Simulation summary

TASK run on O vacancy near the a-Al₂O₃/SnO(001) interface, 4.9 Å into the amorphous Al2O3 from interface 2, at a site bonded to 3 Al (remark: one site in one model; a metastable level in HSE06; a lower structure may be missing; the same calculation in HSE06 missed its lab check) finished: E(+2/+1) − EV, with EV of SnO = 0.13 eV